Simulation summary

[RPBE] a single In adatom on Al(110) (remark: the same calculation in r2SCAN+rVV10 missed its lab check on barriers): hopping diffusion barrier in the easiest direction = 0.341 eV, hopping diffusion barrier in the second easiest direction = 0.517 eV, barrier for exchange with a surface atom = 0.543 eV
[GGA-PBEsol] single Pb atom adsorbed on Si(111) with a monolayer of F (one atop each top-layer Si atom) (remark: the same calculation in r2SCAN+rVV10 missed its lab check on barriers; the adatom is metastable, as it's lower once it enters or rearranges the surface; it may sink or react before it hops; an idealized termination): hopping diffusion barrier in the easiest direction = 0.154 eV
[rev-vdW-DF2] single Ti adatom on clean RuAl(110) (remark: the same calculation in r2SCAN+rVV10 missed its lab check on barriers): hopping diffusion barrier in the easiest direction = 1.197 eV, hopping diffusion barrier in the second easiest direction = 1.278 eV
[r2SCAN+rVV10] single Re adatom on the Au(111) surface (remark: this method missed its lab check on barriers): hopping diffusion barrier in the easiest direction = 0.123 eV, barrier for exchange with a surface atom = 0.472 eV
[GGA-PBEsol] individual tantalum atom adsorbed on the (110) surface of copper under an equibiaxial compressive strain of 3% (remark: not checked against measurements; the adatom is metastable, as it's lower once it enters or rearranges the surface; the adatom is partly embedded, or the surface buckles under it): hopping diffusion barrier in the easiest direction = 0.346 eV, hopping diffusion barrier in the second easiest direction = 2.831 eV, barrier for exchange with a surface atom = 0.175 eV
[r2SCAN+rVV10] a single S adatom on monolayer WSe2 (remark: this method missed its lab check on barriers; the search for paths was incomplete; a saddle lies slightly off the traced path; assumes that the spin changes freely along the path): hopping diffusion barrier in the easiest direction = 1.199 eV
[r2SCAN+rVV10] a single V adatom on monolayer 1T-SnS2 (remark: this method missed its lab check on barriers; may depend on the cell and k-mesh; assumes that the spin changes freely along the path): hopping diffusion barrier in the easiest direction = 1.385 eV
[GGA-PBEsol] a single Zr adatom on bare GaN(10-10) (remark: the same calculation in r2SCAN+rVV10 missed its lab check on barriers; the adatom is metastable, as it's lower once it enters or rearranges the surface; assumes that the spin changes freely along the path): hopping diffusion barrier in the easiest direction = 1.703 eV, hopping diffusion barrier in the second easiest direction = 3.895 eV
[RPBE] a single Zn adatom on Rh(111) (remark: the same calculation in r2SCAN+rVV10 missed its lab check on barriers): hopping diffusion barrier in the easiest direction = 0.084 eV
[r2SCAN+rVV10] one Pt atom adsorbed on the Ir(111) slab with an applied equibiaxial tensile strain of 3% (remark: not checked against measurements; the program warned about an electronic state): hopping diffusion barrier in the easiest direction = 0.335 eV
[rev-vdW-DF2] isolated Mn adatom on monolayer WS2 under 1.5% biaxial tensile strain (remark: the same calculation in r2SCAN+rVV10 missed its lab check on barriers; a closer site of lower spin may have been missed; functionals disagree on its spin): hopping diffusion barrier in the easiest direction = 0.201 eV
[HSE06//r2SCAN+rVV10] a single Mn adatom on bare GaAs(110) (remark: the same calculation in r2SCAN+rVV10 missed its lab check on barriers): hopping diffusion barrier in the easiest direction = 0.417 eV, hopping diffusion barrier in the second easiest direction = 1.213 eV
[r2SCAN+rVV10] single O adatom on the Ag(100) surface (remark: this method missed its lab check on barriers): hopping diffusion barrier in the easiest direction = 0.906 eV
[RPBE] single W adatom on Ti-substituted Ta(110) (Ti in 1/4 of the top layer) (remark: not checked against measurements; the added element's arrangement is assumed): hopping diffusion barrier in the easiest direction = 0.828 eV